Simulation summary

| compound | system | functional | remark | result |
|---|---|---|---|---|
| gas-phase reaction CH3CH2SH + Si(CH3)(OSiH3)3 → CH4 + Si(OSiH3)3(SCH2CH3) | second reactant: a molecular model of a methyl; surface modeled: a low-k organosilicate | transition-state theory with Eckart tunneling on PW6B95-D3(BJ)//ωB97X-D3(BJ) | not checked against measurements | log10 of the rate constant in cm³ molecule⁻¹ s⁻¹ (100 °C, high-pressure limit) -47.2; log10 of the rate constant in cm³ molecule⁻¹ s⁻¹ (200 °C, high-pressure limit) -40.7; log10 of the rate constant in cm³ molecule⁻¹ s⁻¹ (300 °C, high-pressure limit) -36.5; log10 of the rate constant in cm³ molecule⁻¹ s⁻¹ (400 °C, high-pressure limit) -33.4 |
| gas-phase reaction SiCl(CH3)3 → C2H6 + SiClCH3 | - | rev-vdW-DF2//PBE0-D3(BJ) | not checked against measurements | reaction enthalpy at 298 K 228.6 kJ/mol |
| diamond (111) face with all other surface sites capped by H atoms | reaction C2H2(g) → C2H2* (addition to dangling bonds; one C atom bonds to each site) at two neighbouring top atoms (bare C and bare C), 0.88 nm² simulation cell | transition-state theory on rev-vdW-DF2//r²SCAN+rVV10 | r2SCAN+rVV10 missed its lab check on barriers; a spin crossing wasn't calculated; a structure isn't fully relaxed; its electronic state is in doubt | log10 of the rate of crossing the barrier in s⁻¹ (from the gas at 1 Torr, per free site, 900 °C) 4.7; log10 of the rate of crossing the barrier in s⁻¹ (from the gas at 1 Torr, per free site, 1100 °C) 4.6 |
| InGaZnO4 in a low-density amorphous state at 4.75 g/cm³ | In atom (bonded to 5 O; 2.77 Å from the defect) at interstitial H (charge -1; as a hydroxyl; nearest metals Zn at 2.6 Å, In at 2.8 Å, In at 2.8 Å, Zn at 2.9 Å and Zn at 3.1 Å) | DFT-r2SCAN | not checked against measurements; a learned potential made the glass; it may ionize in a larger cell; metals trap two of the electrons, and in HSE06 such forms are almost never as stable as charge +1; without the cell's charged background, about 0.2 eV higher per unit of positive charge; with the core hole its sign may differ | initial-state In 1s binding-energy shift (relative to its element's mean in the defect-free film) -0.34 eV; initial-state In 1s binding-energy shift (relative to the same atom without the defect) 0.04 eV |